DFT results

Y₅NiPb₃ (P6₃/mcm), substitutional Ag on the Ni site (Ag_Ni), 1/4 substitution by DFT-r2SCAN -> a-axis length 9.146 Å, unit-cell parameter c 6.753 Å, mean dopant–neighbour distance over the 6 closest atoms 2.945 Å, relative change in volume per atom 0.825 %
Sr2ScZrO6 (C2/m) by DFT-r2SCAN -> a-axis length 10.04 Å, unit-cell parameter b 5.795 Å, unit-cell parameter c 5.830 Å
D03 triiron aluminide, substitutional Ag on the Al site (Ag_Al), 1/8 substitution by DFT-PBEsol -> a-axis length 5.688 Å, mean dopant–neighbour distance over the 8 closest atoms 2.520 Å, relative change in volume per atom 1.583 %
thallous chloride (TlCl) (Fm3̄m), substitutional Mg on the Tl site (Mg_Tl), 1/16 substitution by DFT-r2SCAN -> a-axis length 6.377 Å, mean dopant–neighbour distance over the 6 closest atoms 2.554 Å, relative change in volume per atom -2.455 %
AuCu₅Sn₃Bi₃ (P3m1), substitutional Ag on the Cu site (Ag_Cu) (site 1 of 5), 1/15 substitution by DFT-r2SCAN -> a-axis length 4.320 Å, unit-cell parameter c 15.59 Å, mean dopant–neighbour distance over the 8 closest atoms 2.830 Å, relative change in volume per atom 1.257 %
ZrPtGa (P6̄2c), substitutional Y on the Zr site (Y_Zr), 1/12 substitution by DFT-r2SCAN -> a-axis length 7.179 Å, unit-cell parameter c 7.141 Å, mean dopant–neighbour distance over the 15 closest atoms 3.170 Å, relative change in volume per atom 0.907 %
YPt₅Pd₂ (Pbam), substitutional Li on the Pd site (Li_Pd), 1/8 substitution by DFT-r2SCAN -> a-axis length 5.645 Å, unit-cell parameter b 11.48 Å, unit-cell parameter c 3.989 Å, mean dopant–neighbour distance over the 12 closest atoms 2.827 Å, relative change in volume per atom -0.354 %
V2Se (P4/nmm) by r2SCAN+D3(BJ) -> a-axis length 3.130 Å, unit-cell parameter c 9.482 Å, mass per unit volume 6.467 g/cm³, average nearest-neighbor distance 2.535 Å, average distance between Se and its 5 nearest neighbours 2.526 Å
Y₆MnAs₂ (P31m), substitutional Ga on the As site (Ga_As), 1/6 substitution by DFT-PBEsol -> a-axis length 7.760 Å, unit-cell parameter c 4.174 Å, mean dopant–neighbour distance over the 9 closest atoms 3.087 Å, relative change in volume per atom 0.810 %
MgCd2S3 (P3m1) by DFT-r2SCAN -> a-axis length 4.120 Å, unit-cell parameter c 20.03 Å
PtCu₃Zn₄ (Pmma), substitutional Al on the Zn site (Al_Zn) (site 2 of 2), 1/16 substitution by DFT-r2SCAN -> a-axis length 8.573 Å, unit-cell parameter b 5.469 Å, unit-cell parameter c 4.440 Å, mean dopant–neighbour distance over the 12 closest atoms 2.647 Å, relative change in volume per atom 0.189 %
stannic sulfide (SnS₂) (R3̄m), substitutional Ge on the Sn site (Ge_Sn) (site 1 of 2), 1/12 substitution by r2SCAN+rVV10 -> a-axis length 3.643 Å, unit-cell parameter c 53.63 Å, mean dopant–neighbour distance over the 6 closest atoms 2.460 Å, relative change in volume per atom -1.146 %